DFT results

According to r2SCAN, KLi2CrH6 (Pnnm) has a conduction-band density-of-states effective mass of 4.2 m_0, a conduction band effective density of states Nc at 300 K of 2.2e+20 cm⁻³, an energy offset of the next same-spin conduction band of 0.00 eV, a hole eff. mass of 1.9 m_0, a hole DOS effective mass of 1.5 m_0 and a valence band effective density of states Nv at 300 K of 4.6e+19 cm⁻³.